Simulation summary

PET-OMAD-S (machine-learned potential) gives the (11-20) surface of Ag4Al3 [R3m] (4.4 Å film) a surface energy of 1.18 J/m².
HSE06 predicts that the (110) surface of NbCoNiAl [F-43m] (10.4 Å film) (remark: doubtful: it includes the strain energy of another functional's geometry) has a surface energy of 2.26 J/m².
r²SCAN gives the (110) surface of HfTa2Mn3 [P4/mmm] (4.3 Å film) a surface energy of 2.29 J/m².
optB88-vdW gives a (110) slab of TiTaWAl [P4mm] (thickness t = 6.9 Å) (remark: doubtful: it includes the strain energy of another functional's geometry) a surface energy of 2.40 J/m².
MACE-MPA-0 (machine-learned potential) predicts that the (100) surface of IrB [P4/nmm] (12.8 Å film) has a surface energy of 2.17 J/m².
HSE06 predicts that a (10-11) slab of IrPt<sub>3</sub>Ni<sub>3</sub> [R-3] (thickness t = 11.0 Å) (remark: doubtful: it includes the strain energy of another functional's geometry) has a surface energy of 2.14 J/m².
PBEsol gives a (110) slab of Hf<sub>3</sub>TaFe<sub>4</sub> [P4/mmm] (thickness t = 8.7 Å) a surface energy of 2.42 J/m².
r2SCAN+SOC gives a (110) slab of TaW [Fd-3m] (thickness t = 9.1 Å) a surface energy of 3.01 J/m².